compound	space group	case	method	result
hexagonal Dy<sub>3</sub>Li<sub>3</sub>Si<sub>2</sub>Ge	P-62m	in the Dy<sub>3</sub>Ag<sub>3</sub>Si<sub>2</sub>Ge lattice	GGA-PBEsol	average nearest-neighbour interatomic distance 2.775 Å; mean Li-site bond distance (CN = 12) 3.010 Å
tetragonal MgLa<sub>2</sub>Cu<sub>3</sub>Al<sub>4</sub>	P-4m2	biaxially strained by -3.6% in the (100) plane, cell otherwise fixed	r2SCAN meta-GGA	average nearest-neighbour interatomic distance 2.596 Å; shortest Al–neighbor distance in the first coordination shell 2.371 Å; longest Al bond length in the first coordination shell 2.636 Å